Calculated properties

monoclinic HfO2 in P2_1/c, W_i center, net spin 1 μB at charge +5 and 0 μB at charge +4; HISS (remark: the spin is unsure; an unsure charge correction; such values missed their lab check); FWHM at 0 K of the luminescence from electron capture by a centre of charge +5: 0.51 eV
β-SiC, Mn_Si center, net spin 4 μB at charge -1 and 5 μB at charge -2; HSE (remark: such values missed their lab check); emission linewidth at 0 K for hole capture by the -2 charge state: 0.37 eV
baddeleyite (ZrO2), C_i center, net spin 0 μB at charge +2 and 1 μB at charge +1; DD-r²SCAN (remark: one charge is never the lowest (negative U); such values missed their lab check); FWHM at 0 K of the luminescence from electron capture by a centre of charge +2: 0.52 eV
diamond cubic Si, Bi_Si-Bi_Si pair, net spin 0 μB at charge +2 and 1 μB at charge +1; HSE (remark: one charge is never the lowest (negative U); the pair isn't bound at some charges; depends on the cell's size; such values missed their lab check); FWHM at 0 K of the luminescence from electron capture by a centre of charge +2: 0.04 eV; emission linewidth at 0 K for hole capture by the +1 charge state: 0.04 eV
α-Al2O3 in R-3c, Te_O center, net spin 1 μB at charge +3 and 0 μB at charge +2, in a metastable form at charge +2; HISS (remark: one charge is never the lowest (negative U); such values missed their lab check); FWHM at 0 K of the luminescence from electron capture by a centre of charge +3: 0.68 eV; emission linewidth at 0 K for hole capture by the +2 charge state: 0.66 eV
cubic BAs, Ti_B center, net spin 0 μB at charge +1 and 1 μB at charge 0, in a metastable form at charge 0; r²SCAN (remark: it has rearranged away from the named sites; such values missed their lab check); FWHM at 0 K of the luminescence from electron capture by a centre of charge +1: 0.08 eV; emission linewidth at 0 K for hole capture by the 0 charge state: 0.13 eV
C in Fd-3m, As on C's site next to a vacancy of C, net spin 2 μB at charge +1 and 1 μB at charge 0; DD-r²SCAN (remark: such values missed their lab check); emission linewidth at 0 K for hole capture by the 0 charge state: 0.23 eV
zinc-blende ZnS, v_Zn center, net spin 1 μB at charge -1 and 0 μB at charge -2; DD-r²SCAN (remark: one charge is never the lowest (negative U); such values missed their lab check); FWHM at 0 K of the luminescence from electron capture by a centre of charge -1: 0.25 eV